Simulation summary

Task: estimate the hybrid DFT (HSE06) result for the point defect Mo_{Si} in 4H-silicon carbide (4H polytype, charge +1, spin 1/2, on the quasi-cubic site of Si, about Cs symmetry, nucleus: C with 3 Si at 1.89 to 1.91 Å and 1 Mo at 2.01 Å, 2.01 Å from the atom with the most spin).
Answer: smallest-magnitude principal value of the ¹³C hyperfine tensor -11.5 MHz, intermediate-magnitude principal value of the ¹³C hyperfine tensor -15.8 MHz, ¹³C hyperfine tensor eigenvalue with the largest absolute value -18.8 MHz and core-polarization correction to the ¹³C Fermi-contact hyperfine coupling 1.05 MHz

Task: estimate the hybrid DFT (HSE06) result for Ge_{C}–V_{C} in cubic diamond (carbon) (charge +1, spin 1/2, about C2h symmetry, nucleus: C with 4 C at 1.53 to 1.54 Å, 4.46 Å from the atom with the most spin, mean of 4 alike).
Answer: smallest-magnitude principal value of the ¹³C hyperfine tensor 2.46 MHz, intermediate-magnitude principal value of the ¹³C hyperfine tensor 2.59 MHz, ¹³C hyperfine tensor eigenvalue with the largest absolute value 4.72 MHz and core-polarization correction to the ¹³C Fermi-contact hyperfine coupling -0.64 MHz